First-principles data

When ordered In<sub>0.5</sub>Ga<sub>0.5</sub>AlO<sub>3</sub> (space group Cm, No. 8) is calculated with DFT (LDA), the lattice constant a is 11.36 Å, the lattice constant b is 2.985 Å, the lattice constant c is 6.178 Å, the density is 5.497 g/cm³, the mean distance to the nearest neighbour is 1.869 Å and the β of the conventional cell is 105.2 °.
When ordered Mg<sub>0.5</sub>Zn<sub>0.5</sub>O (space group P-6m2, No. 187) (-1.5% biaxial strain in the (10-10) plane, other dimensions held) is calculated with DFT-PBEsol, the mean distance to the nearest neighbour is 1.991 Å, the shortest distance from Zn to its first shell of neighbours is 1.991 Å and the longest distance from Zn to its first shell of neighbours is 2.108 Å.
We ran rev-vdW-DF2 on MgGeO<sub>2</sub> (space group P4mm, No. 99) (at 6 GPa) and found that its lattice constant a is 3.719 Å, its lattice constant c is 3.677 Å, its density is 4.210 g/cm³, its mean distance to the nearest neighbour is 1.994 Å, its shortest distance from Mg to its first shell of neighbours is 1.971 Å and its longest distance from Mg to its first shell of neighbours is 1.971 Å.
We ran PET-OMat-S (machine-learned potential) on TaHfSi (space group Pnma, No. 62) (remark: without LO-TO splitting) and found that its highest zone-center phonon frequency is 390 cm⁻¹.
When W<sub>3</sub>Ta (space group Ama2, No. 40) is calculated with DFT-PBE, the longest distance from W to its first shell of neighbours is 3.179 Å.
We ran DFT (LDA) on ordered Sn<sub>0.25</sub>Si<sub>0.75</sub> (space group P-4m2, No. 115) (-3% biaxial strain in the (001) plane) and found that its energy relative to the unstrained cell is 18.14 meV/atom and its mean in-plane stress, positive in tension is -4.126 GPa.
When KLaRu2O6 (space group P4/mmm) (+2.4% shear strain between [110] and [001]) is calculated with DFT-PBEsol, the mean distance to the nearest neighbour is 2.088 Å, the shortest distance from O to its first shell of neighbours is 1.861 Å and the longest distance from O to its first shell of neighbours is 1.997 Å.
When In<sub>3</sub>B<sub>3</sub>P<sub>4</sub>As<sub>2</sub> (space group Cm, No. 8) is calculated with DFT-PBE, the formation energy is 0.1 eV per atom.